First-principles data

compound, symmetry, system, method, result
"CuI, doped with 10^18.5 cm⁻³ Se, grown at 350 °C with anion share 0.6", -, -, VASP (PBEsol with hybrid band edges), log₁₀ of the valence-band hole concentration in cm⁻³ 18.89; log₁₀ of the solubility C_sol in cm⁻³ 16.79; chemical-potential supersaturation 0.107 eV
Be4SbTe2I, I-42m, -, r²SCAN+rVV10, average volume per atom 23.0 Å^3/atom
"(Mg, Te) co-doped GaP–45% GaAs (10^18.8 cm⁻³ Mg, 10^18.2 cm⁻³ Te) annealed at 500 °C after growth at 1000 °C in 10^−2 bar of hydrogen at anion share 0.78", -, -, HSE (33% exact exchange) defect energies in mass action, log₁₀ of the valence-band hole concentration in cm⁻³ 18.67; log₁₀ of the solubility C_sol in cm⁻³ 19.01; chemical-potential supersaturation -0.114 eV
Ni4MnAs2, P-42_1m, -, r²SCAN, net magnetic moment μ 0.00 μ_B/atom
sodium hexachloroplumbate (Na2PbCl6), P-31m, (0001) face, band alignment in G0W0 (on r²SCAN's bands), G0W0 ionization potential 10.06 eV; electron affinity χ of the lowest-energy surface from G_0W_0 6.60 eV
double perovskite AlSr2SbO6, -, -, DD-r²SCANH with spin-orbit coupling, offset of the lowest direct gap above the band gap computed with DD-r²SCANH 0.00 eV
"SiC: 4H-SiC with 2 N and 1 Si added, structure 83bdd6", -, -, our DFT code (PBEsol), E − E_initial -1.12 eV
Au2Pd9Mg10, I4mm, -, r²SCAN, ΔE_f -0.68 eV per atom